## In2GaP3 in Imm2, under uniaxial strain of +0.8% in the [010] direction
PBE results
hole mass (harmonic mean over directions): 0.161 m_e

## silver niobate in Fd-3m
r2SCAN+D3(BJ) results
remark: doubtful
hole mass (harmonic mean over directions): 1.093 m_e

## In2GaAl3N6 in P3m1, at a pressure of 2.5 GPa
PBE results
hole mass (harmonic mean over directions): 0.669 m_e

## InAuS3 in C2/c
RPBE+D3 results
hole mass (harmonic mean over directions): 1.918 m_e

## sodium selenite in P321, (0001) in-plane biaxial strain of +1.5%
LDA results
hole mass (harmonic mean over directions): 7.298 m_e

## Mg2ZnHgSTe3 in Pmm2, (001) in-plane biaxial strain of +1%
LDA results
hole mass (harmonic mean over directions): 0.561 m_e

## yavapaiite-type BaSnP2O8
r2SCAN results
remark: doubtful
hole mass (harmonic mean over directions): 2.334 m_e

## Cd4SSe2Te in Cm
LDA results
hole mass (harmonic mean over directions): 0.153 m_e